Within r²SCAN, Cu in hcp Ru at the symmetric tilt grain boundary with boundary plane (10-12) and rotation axis [1-210] (Γ = 1/0.69 atoms/nm²) (remark: not checked against measurements) is found to have a segregation energy to the free surface, referenced to a substitutional solute in bulk Ru, without solute migration to another surface site after cleavage (negative favours segregation) of -0.79 eV.
Within transition-state theory on optB88-vdW//r2SCAN+rVV10, the reaction Mo(NtBu)2(NMe2)2 → Mo(NtBu)(NMe2)2* + NtBu* (Mo(NtBu)2(NMe2)2 = bis(tert-butylimido)bis(dimethylamido)molybdenum) at a full inhibitor layer of butylphosphonic acid (bound by BuPO3H2 → PC4H10O3* + ½ H2; 5.9 per nm²), less one molecule per cell, on bare Mo(110) (1.54 nm² cell, gas at 10 Pa) (remark: not checked against measurements; a structure isn't fully relaxed; a surface atom is drawn up, over an unknown barrier; from a constrained structure, not a true saddle; its electronic state is in doubt; the reference layer relaxed to a lower form; with estimated vibrations) is found to have a lg(k/s⁻¹) for the reaction starting from the adsorbed state, 250 °C of -59.5.
A surface N atom (bonded to 3 Si; 3.1 Å below the surface's top heavy atom) of amorphous Si3N4 with 4.3 F and 4.3 NH per nm² was studied in r2SCAN+rVV10 (remark: one small patch, and a learned potential made the glass; the surface is metastable, as it has a lower form), where its minimum N–Si bond length equals 1.70 Å and its max. N-Si bond distance equals 1.74 Å.
Within r2SCAN+rVV10, one HF molecule in organosilicate glass (SiCOH) in porous form (methyl:Si = 2:3, cell formula Si<sub>27</sub>C<sub>18</sub>O<sub>45</sub>H<sub>54</sub>) (at one supercell's bottleneck, with a closest H–O contact of 2.27 Å and its centre 2.59 Å from the nearest atom of the empty host) (remark: not checked against measurements; the glass is a bond-switching model; a lower path may be missing) is found to have a percolation barrier for permeation through the glass, measured from the free gas of -0.24 eV, a diffusion energy barrier ΔE<sub>diff</sub> (top of the easiest pathway through the glass, with the lowest-energy site as zero) of 0.28 eV and a zero-point contribution to the permeation barrier of 0.04 eV.
Within PBE0-D3(BJ), the gas-phase reaction GaH2(SMe) → GaH + MeSH is found to have a magnitude of the imaginary frequency at the transition state of 948 cm-1, a breaking Ga-H bond length in the transition state of 1.606 Å, a breaking Ga-S bond length in the transition state of 2.528 Å and a R<sub>TS</sub>(S-H) for bond formation of 1.856 Å.
Within PBEsol on rescaled r2SCAN geometries, a suspended (110)-oriented film, 0.57 nm in thickness, of copper dialuminide (CuAl<sub>2</sub>) (I4/mcm) (5-layer slab, Al-terminated on both sides, outermost Al–Al interlayer spacing 1.35 Å before relaxation, ordered Cl adlayer on the top surface at 4.9 atoms/nm², transport along [1-1-1] at 300 K) (remark: not checked against measurements) is found to have a ballistic electrical conductance per unit transverse length of 5.84 G₀/nm, a Sharvin conductance per unit cross section G<sub>Sh</sub>/A of 0.799 ×10¹⁵ S/m², a Sharvin conductance per unit area relative to the bulk value of 0.813, an electrical conductivity normalized to the bulk value for the same constant relaxation time of 0.577 and a ballistic conductance relative to the clean film along the same crystal direction of 0.715.
Within one-shot HSE06 on r2SCAN+rVV10 orbitals and geometries, a free-standing (010) film of 6 cation layers cut from polar orthorhombic (Pca21) HfO2 (polar axis c, with 1 × (3 O replaced by 2 N) on each face per 26 Å² cell) (remark: not checked against measurements; the k-mesh can miss a band edge) is found to have an average ionization potential of the two surfaces of 7.19 eV, an electron affinity averaged over both surfaces of 2.95 eV and a theoretical energy band gap (counting any surface states) of 4.24 eV.
Within HSE06, fluorine in an interstitial position in tellurantimony (antimony tritelluride) is found to have a closest fluorine–antimony distance, charge state -1 of 2.03 Å.
Within PBE0-D3(BJ), the gas-phase reaction IrCl3 → IrCl2 + Cl is found to have an initial-state Ir-Cl bond length for the ligand that is lost of 2.174 Å, a total WMBO to the leaving ligand of 0.97, a k<sub>rel</sub> (relaxed force constant) of the bond undergoing dissociation of 315 N/m, a Bader charge of the leaving ligand in the reactant of -0.27 e and an electronic dissociation energy to unrelaxed fragments of 273 kJ/mol.
Within r2SCAN+rVV10, an O atom (in C3H9OSi; bonded to C and Si; accepting an H bond from O) of the adsorbed product of the step O-H* + SiMe3(OMe) → O-SiMe2(OMe)* + CH4 on amorphous SiO2 with 4.1 OH per nm² (coverage 0.69 per nm²) (remark: one small patch, and a learned potential made the glass; the surface is metastable, as it has a lower form; the product may have lower forms) is found to have an O–C bond length of 1.43 Å, an O–Si bond length of 1.67 Å, a d(H···A) of the H-bond accepted from O of 1.66 Å and a vertical distance above the highest heavy atom of the adsorbate-free surface of 0.1 Å.
Within PBEsol on HSE06 geometries, zirconium in an interstitial position in silicon (Si) (charge 0, spin 1, about C3v symmetry, nucleus: Si with 4 Si at 2.31 to 2.35 Å, 4.84 Å from the atom with the most spin, mean of 3 alike) (remark: the ground state is unsure; not fully relaxed; the isotropic part lacks core polarization) is found to have an isotropic HFCC of ²⁹Si of -11.2 MHz and a ²⁹Si anisotropic hyperfine parameter b (with A∥ = a + 2b) of -0.61 MHz.
Within r2SCAN-D4//PBE0-D3(BJ), gaseous CoCp2 (remark: a ground state's spin is unsure) is found to have an energy of the quartet relative to the doublet of 54.7 kJ/mol.
Within ωB97M-V//PBE0-D3(BJ), the gas-phase reaction GaBr3(OMe2) → GaBr3 + Me2O (remark: this method missed its lab check) is found to have a bond dissociation enthalpy (BDE) at 298 K of 94.4 kJ/mol, a Gibbs energy change on reaction at 298 K and 1 bar of 49 kJ/mol, a Gibbs energy change on reaction at 500 K and 1 bar of 16 kJ/mol and a Gibbs energy change on reaction at 700 K and 1 bar of -16 kJ/mol.
A suspended (111)-oriented film, 0.67 nm in thickness, of iridium (Ir) (Fm-3m) (3 atomic layers thick, top surface covered by an ordered hydrogen overlayer at 7.8 atoms nm⁻²) was studied in RPBE on rescaled r2SCAN geometries, where its N(E<sub>F</sub>) per atom of the conductor equals 1.05 states/(eV atom).
Within PBE0-D3(BJ)//ωB97X-D3(BJ), gaseous GeH(NH2)3 (name: triaminogermane) (remark: not checked against measurements) is found to have a vertical ionisation energy (VIE) of 8.92 eV and an adiabatic IP of 8.37 eV.
The reaction O-H* + O-SiH3* → (O)2SiH2* + H2 (later ligand exchange; following O-H* + SiH3(NiPr2) → O-SiH3* + HNiPr2; the grafted Si is bonded to one O of the surface) on OH-covered a-InGaZnO<sub>4</sub> with 6.9 OH nm⁻² (A = 1.16 nm² per surface cell) was studied in RPBE//r2SCAN+rVV10 (remark: r2SCAN+rVV10 missed its lab check on barriers; a higher saddle may lie on the way; may be largely strain; one patch of a glass that a learned potential made), where its activation barrier equals 1.40 eV and its reverse barrier from the adsorbed products equals 1.97 eV.